First-principles data

Within HSE06 on r2SCAN geometries, a Zn atom (bonded to 6 O; to 5 O without the defect; 3.12 Å from the defect) at an O vacancy holding one H (charge -1; as H on metal; the missing O was bonded to 1 In, 1 Ga and 2 Zn; nearest metals Zn at 1.9 Å, Zn at 2.1 Å, In at 2.7 Å, Ga at 2.7 Å and Zn at 3.1 Å) in a-InGaZnO<sub>4</sub> (remark: such values missed their lab check; a learned potential made the glass; metals trap two of the electrons, and in HSE06 such forms are almost never as stable as charge +1) is found to have a ⁶⁷Zn quadrupole coupling constant (C_Q) of -11.7 MHz.